Cl6HgNa2Pb (space group R3, #146), ε_[1-100] = +0.75%, uniaxial; DFT (r2SCAN); lattice constant a 7.057 Å; lattice constant c 18.88 Å; density 4.098 g/cm³; mean distance to the nearest neighbour 2.715 Å; shortest distance from Pb to its first shell of neighbours 2.831 Å; longest distance from Pb to its first shell of neighbours 2.972 Å
Ti4SnGeAs2Te4 (space group I-42m); r²SCAN+D3(BJ); lattice constant a 5.459 Å; lattice constant c 16.17 Å; density 7.187 g/cm³; mean distance to the nearest neighbour 2.785 Å; shortest distance from Ti to its first shell of neighbours 2.732 Å; longest distance from Ti to its first shell of neighbours 3.048 Å
Hf2S3Se (space group Pm, #6), biaxially strained by -0.75% in the (100) plane; HSE06+D3; lattice constant a 6.136 Å; lattice constant b 3.618 Å; lattice constant c 6.262 Å; density 6.356 g/cm³; mean distance to the nearest neighbour 2.544 Å; shortest distance from Hf to its first shell of neighbours 2.520 Å
Ga3Hf2Zr (space group Cmmm, #65), biaxially strained by +0.75% in the (001) plane; DFT (r2SCAN); lattice constant a 4.278 Å; lattice constant b 12.87 Å; lattice constant c 4.011 Å; density 9.888 g/cm³; mean distance to the nearest neighbour 2.920 Å; shortest distance from Zr to its first shell of neighbours 2.932 Å
zinc-blende ZnSe (space group F-43m); DFT (r2SCAN); lattice constant a 5.665 Å; density 5.273 g/cm³; mean distance to the nearest neighbour 2.453 Å; shortest distance from Zn to another atom 2.453 Å; vs experimental value: a = 5.666 Å (zincblende (B3)), density = 5.27 g/cm³ (300 K)
BiFeO4 (space group Cmmm, #65); DFT (r2SCAN); lattice constant a 6.630 Å; lattice constant b 6.787 Å; lattice constant c 3.228 Å; density 7.520 g/cm³; mean distance to the nearest neighbour 2.030 Å; mean distance from Bi to its 6 nearest neighbours 2.110 Å
OsGa3 (space group P42/mnm), at 9 GPa; DFT (r2SCAN); lattice constant a 6.384 Å; lattice constant c 6.603 Å; density 9.858 g/cm³; mean distance to the nearest neighbour 2.410 Å; shortest distance from Os to its first shell of neighbours 2.399 Å; longest distance from Os to its first shell of neighbours 2.888 Å
NbSe2Te2W (space group P3m1, #156); r²SCAN+rVV10; lattice constant a 3.496 Å; lattice constant c 13.52 Å; density 8.004 g/cm³; mean distance to the nearest neighbour 2.634 Å
Ag2CuTe4V (space group P-42m, #111); hybrid DFT (HSE06); lattice constant a 6.447 Å; lattice constant c 6.060 Å; density 5.541 g/cm³; mean distance to the nearest neighbour 2.604 Å; mean distance from Ag to its 4 nearest neighbours 2.749 Å
I5Li2Rb3 (space group Immm, #71); DFT (r2SCAN); lattice constant a 4.558 Å; lattice constant b 6.248 Å; lattice constant c 27.28 Å; density 3.868 g/cm³; mean distance to the nearest neighbour 3.199 Å
BaO2Rh (space group Cmcm, #63); DFT (r2SCAN); lattice constant a 5.767 Å; lattice constant b 9.348 Å; lattice constant c 5.005 Å; density 6.701 g/cm³; mean distance to the nearest neighbour 2.198 Å
CrTa4W (space group P4/mmm, #123); DFT (r2SCAN); lattice constant a 3.189 Å; lattice constant c 9.775 Å; density 16.03 g/cm³; mean distance to the nearest neighbour 2.732 Å
Ti8NbVCo2 (space group I4/mmm), +3% biaxial strain in the (001) plane; DFT-PBEsol; lattice constant a 4.439 Å; lattice constant c 18.56 Å; density 5.855 g/cm³; mean distance to the nearest neighbour 2.652 Å; shortest distance from Co to its first shell of neighbours 2.601 Å; longest distance from Co to its first shell of neighbours 2.629 Å
Al3GaO8Zn2 (space group R-3m, #166); DFT (r2SCAN); lattice constant a 5.736 Å; lattice constant c 14.21 Å; density 5.037 g/cm³; mean distance to the nearest neighbour 1.925 Å; shortest distance from Zn to its first shell of neighbours 1.952 Å; longest distance from Zn to its first shell of neighbours 1.962 Å
inverse perovskite AlCSc3; DFT (r2SCAN); lattice constant a 4.502 Å; density 3.163 g/cm³; mean distance to the nearest neighbour 2.438 Å; vs experimental value: a = 4.48 Å (perovskite)
C5Si4Ti (space group I-4, #82); DFT (r2SCAN); lattice constant a 6.996 Å; lattice constant c 4.445 Å; density 3.362 g/cm³; mean distance to the nearest neighbour 1.902 Å; shortest distance from C to its first shell of neighbours 1.886 Å; longest distance from C to its first shell of neighbours 2.030 Å
N3WY (space group Pm, #6); DFT (r2SCAN); lattice constant a 4.050 Å; lattice constant b 3.623 Å; lattice constant c 5.571 Å; density 6.839 g/cm³; mean distance to the nearest neighbour 1.950 Å; β of the conventional cell 110.8 °
SrPd2P4 (space group I4/mmm); DFT (r2SCAN); lattice constant a 6.925 Å; lattice constant c 5.661 Å; density 5.192 g/cm³; mean distance to the nearest neighbour 2.387 Å
Ge2InO7Y (space group C2, #5); hybrid DFT (HSE06); lattice constant a 6.847 Å; lattice constant b 8.960 Å; lattice constant c 4.917 Å; density 5.181 g/cm³; mean distance to the nearest neighbour 1.827 Å; β of the conventional cell 101.6 °
CsRbAuP (space group Ama2); DFT (r2SCAN); lattice constant a 6.596 Å; lattice constant b 7.626 Å; lattice constant c 10.63 Å; density 5.545 g/cm³; mean distance to the nearest neighbour 2.977 Å; mean distance from P to its 2 nearest neighbours 2.401 Å
Cs2I4Se (space group I4/mmm, #139), biaxially strained by -3% in the (001) plane; DFT (r2SCAN); lattice constant a 8.203 Å; lattice constant c 10.60 Å; density 3.970 g/cm³; mean distance to the nearest neighbour 3.142 Å; shortest distance from Cs to its first shell of neighbours 3.929 Å; longest distance from Cs to its first shell of neighbours 3.929 Å
SSeZr (space group P3m1, #156), biaxially strained by +1% in the (0001) plane; r²SCAN+D3(BJ); lattice constant a 3.764 Å; lattice constant c 5.982 Å; density 4.575 g/cm³; mean distance to the nearest neighbour 2.612 Å; shortest distance from Zr to its first shell of neighbours 2.568 Å; longest distance from Zr to its first shell of neighbours 2.700 Å
LaMgRh4 (space group F-43m, #216); DFT (r2SCAN); lattice constant a 7.497 Å; density 9.061 g/cm³; mean distance to the nearest neighbour 2.794 Å
AgAuPd2 (space group P2/m, #10); DFT (r2SCAN); lattice constant a 4.894 Å; lattice constant b 2.832 Å; lattice constant c 4.920 Å; density 13.38 g/cm³; mean distance to the nearest neighbour 2.827 Å; β of the conventional cell 109.6 °